[PBEsol on r2SCAN geometries] cubic Ag (silver) (Fm-3m, No. 225), substitutional Ru on the Ag site at the (111) intrinsic stacking fault (remark: not checked against measurements; this method finds another magnetic state): ΔE_seg (site adjacent to the fault plane, nearest position, negative = segregation favored) = 0.072 eV, segregation energy at the lowest-energy site near the fault (negative = bound) = 0.001 eV